Calculated properties

Compound  Symmetry  System  Method  Nitrogen adsorption energy calculated with the RPBE functional [eV]
Cr1 Nb2 O3  P4/mmm  (100) slab  RPBE  -1.31
C2 Hf1 Mo1  P63/mmc  -  RPBE  -0.86